DFT results

With PBEsol on HSE06 geometries, we obtain for Co on Si's site in zinc-blende SiGe (space group F-43m) (an ordered alloy, charge -2, spin 3/2, about Td symmetry, nucleus: Co with 4 Ge at 2.36 Å, part of the defect and with the most spin) (remark: not checked against measurements) a ⁵⁹Co NQCC of 0.00 MHz.